First-principles data

| Formula | Symmetry | System | Theory | Remark | Result |
|---|---|---|---|---|---|
| wurtzite BeO | P63mc | interstitial Na | r2SCAN | - | distance from the Na atom to its nearest neighbour, O (charge +1) 1.90 Å |
| low-density amorphous InGaZnO4 (5.24 g/cm³) | - | Zn atom (bonded to 4 O at 1.94 to 2.03 Å), defect-free, quenched sample 2 | r2SCAN | such values missed their lab check; a learned potential made the glass | quadrupole coupling C_Q of ⁶⁷Zn 38.3 MHz; field-gradient asymmetry η 0.33 |
| pristine Cu(100) | - | reaction Hf(NEtMe)4 → C12H31HfN4* + H* (by C-H scission; Hf(NEtMe)4 = tetrakis(ethylmethylamido)hafnium), 1.01 nm² cell | rev-vdW-DF2//r2SCAN+rVV10 | not checked against measurements | reaction energy (from the separated reactants to the adsorbed products, with the surface annealed) -1.19 eV |
| V_Si near the 4H-SiC/SiO2 interface, SiO2 on both polar faces | - | 3.2 Å into the 4H-SiC from interface 1, the Si face, (0001), of 4H-SiC against SiO2, at a site bonded to 4 C | HSE06 | one site in one model; this method missed its lab check | isotropic C-13 hyperfine coupling of the atom with the most spin (charge state -2) 59.2 MHz |
| hydroxylated m-HfO2(-111) with terminal and bridging OH coverages of 2.3 and 2.3 nm⁻² | - | surface Hf atom (bonded to 6 O, and to N of the adsorbate; 1.5 Å below the adsorbate-free surface's top heavy atom) beside intact adsorbed trimethyl(pyrrolidino)silane, coverage 0.76 per nm² | r2SCAN on r2SCAN+rVV10 geometries | - | Bader charge of Hf (ground state) 2.66 e; Bader charge of Hf (with the core hole, counting its charge) 2.78 e |
| reaction Ti(N(CH3)2)4* + H* → Ti(N(CH3)2)3* + HN(CH3)2* on Si-terminated C54-TiSi2(111) | - | - | harmonic transition-state theory on r2SCAN+rVV10//rev-vdW-DF2 | the same calculation in rev-vdW-DF2 missed its lab check on barriers; a lower path, on which other bonds change too, may exist; the barrier may be far too high, as the path may not begin at the reactant's lowest pose; only an estimate, as no saddle converged | log10 of the forward rate constant in s⁻¹ (200 °C, per site at unit coverages) 1.1; log10 of the forward rate constant in s⁻¹ (300 °C, per site at unit coverages) 3.5; log10 of the forward rate constant in s⁻¹ (400 °C, per site at unit coverages) 5.3; log10 of the backward rate constant in s⁻¹ (300 °C, per site at unit coverages) 2.2 |
| ZrO2 with the monoclinic P21/c structure, Cr acceptors on 18.8% of the cation sublattice, O-site vacancies (4.69%) providing charge compensation | - | stress-free, one quasi-random Zr26Cr6O61 cell | r2SCAN+rVV10 | - | density 5.555 g/cm³; effective polar phonon frequency 352 cm-1 |
| Si (silicon) | - | arsenic substitutional next to an interstitial carbon atom (As(Si)–C(i)), charge 0, spin 1/2, about Cs symmetry, nucleus: Si with 4 Si at 2.32 to 2.36 Å, 3.32 Å from the atom with the most spin, mean of 2 alike | PBEsol on HSE06 geometries | sensitive to the k-mesh; the isotropic part lacks core polarization | isotropic ²⁹Si hyperfine coupling a -20.9 MHz; axial ²⁹Si hyperfine coupling b (A∥ = a + 2b) -4.39 MHz |